First-principles data

| formula | case | method | remark | electron affinity [eV] |
|---|---|---|---|---|
| WSSe | sheet, two layers, parallel, S over a hollow | HSE06 hybrid DFT | doubtful | 3.14 |
| tungsten disulfide | 2D slab, 2L, parallel orientation, S eclipsing S | SCAN | - | 3.95 |
| MoSTe | 2D slab | PBE+D3(BJ) | doubtful | 4.76 |
| SnSSe | 2D slab, 180°-twisted bilayer, Se-on-S stacking | DFT-LDA | doubtful | 5.85 |
| Bi<sub>2</sub>Te<sub>2</sub>S | 2D slab | r²SCAN+rVV10 | - | 4.48 |
| Bi2Te2Se | sheet | rSCAN | - | 4.44 |
| zirconium disulfide | 2D slab, bilayer, 0° twist, S over deeper-lying S | r²SCAN+rVV10 | - | 5.39 |
| BP | sheet, two layers, parallel, B over a hollow | HSE06 hybrid DFT | doubtful | 4.14 |
| ordered In<sub>0.5</sub>Ga<sub>0.5</sub>Te | 2D slab, 180°-twisted bilayer, Te-on-In stacking | PBE+D3 | doubtful | 4.25 |
| indium monoselenide | 2D slab, bilayer, 0° twist, Se at the hollow site | PBE+D3 | - | 4.62 |
| HfSSe | 2D slab, bilayer, parallel stacking, S over Se | PBE+D3(BJ) | doubtful | 5.11 |
| MnBi2Te4 | sheet, two layers, parallel, Te over Te | vdW-DF-cx | - | 3.89 |